Calculations on O_i point defect near the interface of a-La2O3 on a-SiO2 (inside the amorphous La2O3 film, 3.2 Å off interface 1, +2 state bonded to 4 lanthanum and 1 oxygen, -2 state bonded to 4 lanthanum) with HSE06 (remark: one site in one model; a metastable level; includes a wider rearrangement of the stack; the defect moves or rebonds away from this site; not converged with the cell's size; its depth differs with its charge; this method missed its lab check) yield a (-1/-2) charge transition level above the a-SiO2 VBM of 3.02 eV and a depth of the (-1/-2) defect level below the conduction band edge of amorphous SiO2 of 4.46 eV. With HSE06, we obtain for a missing Si atom near the SiO2/4H-SiC(11-20) interface (distance to interface 1: 5.3 Å, within 4H-SiC, site coordination: 4 C) (remark: one site in one model; the defect moves or rebonds away from this site; this method missed its lab check) a (+1/-1) charge transition level above the a-SiO2 VBM of 4.39 eV and a depth of the (+1/-1) defect level below the conduction band edge of amorphous SiO2 of 3.08 eV. With HSE06, we obtain for O_i point defect near the interface of a-HfO2 on a-SiO2 (5.3 Å from interface 1 in a-HfO2, bonded to 2 O for q = +2 and to 3 Hf for q = -2) (remark: one site in one model; the defect moves or rebonds away from this site; not converged with the cell's size; this method missed its lab check) a (0/-2) charge transition level above the a-SiO2 VBM of 2.54 eV and a depth of the (0/-2) defect level below the conduction band edge of amorphous SiO2 of 4.93 eV.